Simulation summary

Calculations on 2H-WSe2 (P63/mmc) substitutionally doped with germanium to 6.7×10²⁰ cm⁻³ (2.08% of the selenium sites) (bulk layered crystal, periodic array of neutral dopants, at the undoped r2SCAN+rVV10 lattice, site symmetry 3m) with r²SCAN+rVV10 (remark: not checked against measurements) yield an average Ge nearest-neighbor distance of 2.468 Å, a displacement Δr of Ge relative to the host lattice site of 0.24 Å and an average bond length of the replaced host atom before doping of 2.533 Å.